Formula  Symmetry  System  Functional  Remark  Smallest-magnitude principal value of the ¹⁴N hyperfine tensor [MHz]  Intermediate-magnitude principal value of the ¹⁴N hyperfine tensor [MHz]  Principal ¹⁴N hyperfine coupling constant of largest magnitude [MHz]  Core-polarization correction to the ¹⁴N Fermi-contact hyperfine coupling [MHz]
wurtzite AlN  P63mc  vacant aluminum site (Va_Al), charge -2, spin 1/2, about Cs symmetry, nucleus: N with 3 Al at 1.87 to 1.88 Å, with the most spin  HSE06  -  -7.04  -7.12  104  -36.7
beta-Si3N4  -  interstitial carbon atom (C_i), charge -1, spin 1/2, about Cs symmetry, nucleus: N with 3 Si at 1.69 to 1.78 Å, 2.48 Å from the atom with the most spin, mean of 2 alike  HSE06  -  -0.11  -0.26  5.91  -1.78
Si2N2O  Cmc21  aluminum replacing silicon complexed with an interstitial hydrogen atom (Al_Si–H_i), charge -1, spin 1/2, about C1 symmetry, nucleus: N with 2 Si at 1.68 Å and 1 Al at 1.84 Å, 2.46 Å from the atom with the most spin  HSE06  this charge is never the stable one  6.15  6.17  14.2  -2.37
BN  F-43m  vacancy of B next to a vacancy of N, charge -1, spin 1/2, about Cs symmetry, nucleus: N with 3 B at 1.51 to 1.52 Å, with the most spin  HSE06  -  23.2  23.3  124  -33.2